Measurements on unstrained SiC (cubic, F-43m) find an electron mass of 0.345 m_e (average mass at X valley). Within DFT-PBE, 3C-SiC (-3% strain along [001], no Poisson relaxation) (remark: doubtful: the result may have an error that comes from the set-up or the analysis) is found to have an electron effective mass m* of 0.30 m0. Measurements on CsCl (CsCl type, Pm-3m) find a band gap of 8.3 eV (mostly low-temperature values). Within GW (G₀W₀@PBE), B1 CsCl is found to have a calculated energy band gap of 7.65 eV.